Crystal & Symmetry & System & Theory & Remark & Result \\
\hline
2H-molybdenum ditelluride & - & under +3% shear between [1-100] and [0001] & r²SCAN+rVV10 & - & mean distance to the nearest neighbour 2.718 Å; shortest distance from Mo to its first shell of neighbours 2.718 Å; longest distance from Mo to its first shell of neighbours 2.724 Å \\
rhombohedral Li2TaNbSe6 & R3 & - & SCAN+rVV10 & doubtful: the cell isn't fully relaxed & hole mass (harmonic mean over directions) 0.658 m_e; energy of mixing from LiTaSe3 and LiNbSe3 in the R3c structure -0.631 meV/atom \\
tetragonal TiMoCu & P4/nmm & - & DFT (PBEsol) & - & formation energy -0.17 eV/atom \\
monoclinic Al4InNPAs3 & Cm & - & LC-ωPBE & - & calculated band gap 6.03 eV \\